First-principles data

| crystal | space group | system | measured | theory | computed Eg [eV] |
|---|---|---|---|---|---|
| Mo₃Se₅Te | Cm, monoclinic | freestanding sheet, 2L | - | HSE06@PBE | 1.6 |
| Mo₂As₂O | R-3m, rhombohedral | - | - | PBEsol | 0.0 |
| vacancy-ordered double perovskite rubidium hexachloropalladate(IV) | - | - | - | HSEsol | 2.3 |
| RbGaS₂ | C2/c, monoclinic | - | - | r2SCAN0 | 5.2 |
| aluminium antimonide (AlSb) | - | (110)-oriented surface, film thickness 4.4 Å | bulk AlSb (zincblende, F-43m): band gap 1.63 eV | HSE06@PBE | 2.1 |
| Cs₂FI | P4/mbm, tetragonal | - | - | HSE06 | 4.1 |
| In3PAsSb | Imm2 | (010) surface, 8.9 Å film | - | r²SCAN | 0.9 |
| Si2N2O | Cmc21 | (010) surface, 11.0 Å film | - | PBE0@PBE | 5.4 |
| MgCdZnCuO₄ | Pm, monoclinic | - | - | PBE | 0.0 |
| PbSiGe₂ | R3m, rhombohedral | (11-20)-oriented surface, film thickness 10.4 Å | - | PBEsol | 0.0 |
| As2Se3 | P21/c | sheet, 1 layer | bulk As2Se3 (monoclinic, P21/c): optical gap 2.0 eV (single crystal, 10 K, direct-transition fit to absorption edge) | HSE06@PBE | 2.2 |
| LiAl3 | I4/mmm | - | - | PBE | 0.0 |
| ordered Hf₀.₅Zr₀.₅C | R-3m, rhombohedral | (10-10)-oriented surface, film thickness 3.8 Å | - | PBEsol | 0.4 |
| AlCu | - | (10-10) slab, thickness ≈ 7 Å, indexed as {211} in the underlying cubic cell | - | r²SCAN | 0.0 |
| Hf2Al3 | Fdd2 | - | - | LDA | 0.0 |
| rock-salt indium(II) selenide | - | (110)-oriented surface, film thickness 4.2 Å | bulk InSe (phase not stated): band gap 1.3 eV (298 K, direct, bulk) | PW91 | 0.0 |